DFT results

With SevenNet-0 (machine-learned potential), we obtain for a bromine dopant on a sulfur site (BrS) (site 1 of 3) in Cd₅ZnS₆ [P31m, trigonal] (1 in every 18 substituted) an energy of substitution of -0.21 eV.

With WC, we obtain for a tin dopant on an antimony site (SnSb) in Sr₂ScSbO₆ [C2/m, monoclinic] (1 in every 4 substituted) (remark: doubtful: it includes the strain energy of another functional's geometry) an energy of substitution of 1.18 eV.

With HSE, we obtain for a scandium dopant on a beryllium site (ScBe) (site 2 of 2) in BeP₂ (beryllium diphosphide) [C2/c, monoclinic] (1 in every 8 substituted) (remark: doubtful: it includes the strain energy of another functional's geometry) an energy of substitution of 1.52 eV.

With HSE, we obtain for a barium dopant on a potassium site (BaK) (12-fold site) in K₃CrO₈ [I-42m, tetragonal] (1 in every 6 substituted) an energy of substitution of -1.59 eV.

Calculations on a strontium dopant on a potassium site (SrK) (9-fold site) in KInBr₃ [P-3, trigonal] (1 in every 8 substituted) with HSE yield an energy of substitution of -0.68 eV.

With r²SCAN, we obtain for a copper dopant on an iridium site (CuIr) (site 1 of 3) in La₂TiIr₄Ge₃ [C222, orthorhombic] (1 in every 12 substituted) an energy of substitution of 1.23 eV.

With MS0, we obtain for Al substituting for Hg in AgHg2TlS4 [I-42m] (1 in 8) (remark: doubtful: it includes the strain energy of another functional's geometry) an energy of substitution of -2.21 eV.

With r²SCAN+D3(BJ)-ATM, we obtain for a bismuth dopant on a sulfur site (BiS) (site 3 of 3) in CdS (cadmium sulfide) [R3m, rhombohedral] (1 in every 12 substituted) an energy of substitution of 3.25 eV.

With r²SCAN, we obtain for a silicon dopant on a phosphorus site (SiP) (site 2 of 2) in Al₇P₄As₃ [R3, rhombohedral] (1 in every 12 substituted) an energy of substitution of 2.92 eV.

Calculations on substitutional iron (FeTi) in hcp titanium (1 in every 36 substituted) with r²SCAN yield an energy of substitution of 0.48 eV.

With rev-vdW-DF2, we obtain for a gallium dopant on a titanium site (GaTi) (site 1 of 2) in TiGeO₄ [Pmmm, orthorhombic] (1 in every 8 substituted) an energy of substitution of 5.61 eV.

Calculations on Fe substituting for Nb in fergusonite LuNbO4 [C2/c] (1 in 4) with HSE (remark: doubtful: it includes the strain energy of another functional's geometry) yield an energy of substitution of 8.36 eV.

With GGA-PBEsol, we obtain for Zn substituting for Al (14-fold site) in Ru2PtAl3 [Cmmm] (1 in 12) an energy of substitution of 1.62 eV.

Calculations on a thallium dopant on a cadmium site (TlCd) in BeCd₄Te₅ [I-4, tetragonal] (1 in every 12 substituted) with r²SCAN yield an energy of substitution of 1.28 eV.

With PET-OMat-S (machine-learned potential), we obtain for Nb substituting for V (15-fold site) in V5Si3 [P63/mcm] (1 in 20) an energy of substitution of -0.23 eV.

Calculations on a silver dopant on a tantalum site (AgTa) in Ta₂Si (ditantalum silicide) [I4/mcm, tetragonal] (1 in every 16 substituted) with r²SCAN+rVV10 yield an energy of substitution of 2.35 eV.